Simulation summary

Task: estimate the SCAN result for α-MoSi2.
Answer: ΔHf -0.46 eV/atom
Experimentally, MoSi2 (I4/mmm) has a formation enthalpy of -31.48 kcal/mol (298 K).

Task: estimate the DFT-HSE06 result for CsIO3 in R3m.
Answer: ΔHf -0.90 eV/atom
In experiments on CsIO3 (phase not stated), the formation enthalpy is -525.9 kJ/mol (298 K).

Task: estimate the PBE+U result for β-MnS in F-43m.
Answer: ΔHf -1.02 eV/atom
Experimentally, it has a formation enthalpy of -47.6 kcal/mol (β, sphalerite, 298 K).

Q: What does rVV10 give for chalcopyrite GaAgS2 in I-42d?
A: The ΔHf is -0.53 eV/atom.
Experiment gives GaAgS2 (I-42d) a formation enthalpy of -302.8 kJ/mol (298 K, EMF).